Computed values

Within DFT (PBEsol), the band of the Si-C stretch of CH2 bonded to C and Si (mixed with the skeletal bend at Si bonded to C, two Cl and O; one mode per cell) at the reacting site before the step O-H* + O-Si(nPr)Cl2* → (O)2Si(nPr)Cl* + HCl (earlier: Si(nPr)Cl3 binds at O-H and loses Cl as HCl) on amorphous SiO2 surface with 4.1 OH groups per nm² (1.5 nm² per periodic cell) (remark: not checked against measurements; one small patch, and a learned potential made the glass) is found to have an out-of-plane IR intensity per cell of 16 km/mol.